First-principles data

## Y₁₁Sb₅O₂₈ in Pm, temperature: 300
self-consistent phonons (a learned potential corrected by r2SCAN, on DFT's structure as the potential relaxed it when warm) results
lowest static phonon frequency in the supercell at 300 K (SCPH, r2SCAN-corrected potential): -26 1/cm
SCPH static frequency of the lowest cell-doubling phonon at 300 K with an r2SCAN-corrected MLIP: -26 1/cm
lowest static optical phonon frequency at Γ (SCPH, r²SCAN-corrected potential, 300 K): 56 1/cm
static frequency of the lowest zone-center optical phonon, if polar, at 300 K (SCPH, r2SCAN-corrected potential): 56 1/cm
lattice anharmonicity σ for thermal plus zero-point displacements at 300 K by SCPH with an r2SCAN-corrected machine-learning force field: 0.22
SCPH atomic volume at 300 K using an r2SCAN-corrected potential: 13.45 Å^3/atom